With DFT (r2SCAN), we obtain for a Zn atom (bonded to 4 O at 1.87 to 2.10 Å) in low-density amorphous InGaZnO4 (5.24 g/cm³) (pristine, quenched model 6) (remark: such values missed their lab check; a learned potential made the glass; the sign means little, as η is near 1) a ⁶⁷Zn NMR quadrupolar coupling parameter C_Q of 29.9 MHz and an electric field gradient asymmetry parameter of 0.99.
Calculations on a Sn atom (in C4H14N3Sn; bonded to 3 N, and to O of the surface) of the adsorbed product of the step O-Sn(NMe2)3* + NH3 → O-Sn(NH2)(NMe2)2* + HNMe2 (earlier: Sn(NMe2)4 binds at O-H and loses NMe2 as HNMe2) on α-cristobalite SiO2(101) surface with 4.9 single silanol groups per nm² (adsorbed at a surface density of 0.61 × 10¹⁴ per cm²) with r2SCAN+rVV10 (remark: the product may have lower forms) yield a min. Sn-N bond distance of 2.02 Å, a longest Sn-N bond distance of 2.04 Å, a Sn(adsorbate)-O(surface) bond distance of 1.96 Å and a height along the surface normal, measured from the adsorbate-free slab's topmost heavy atom of 1.5 Å.
Calculations on the reaction CH3C(C)C(CH3)O* + O* → CH3C(C)C(CH2)O* + OH* on Ru(0001) with rev-vdW-DF2 (remark: not checked against measurements) yield a reaction energy E_rxn, non-interacting separate adsorbates of 0.48 eV.
Calculations on a complex of interstitial Cl and a lattice vacancy in Si (net spin moment: 1 μB for charge +2, 0 μB for charge +1) with hybrid DFT (HSE06) (remark: may be a broken-symmetry spin state) yield a mass-weighted lattice relaxation ΔQ between the +2 and +1 charge states of 1.53 amu^½ Å and a largest single-atom relaxation between charge states +2 and +1 of 0.20 Å.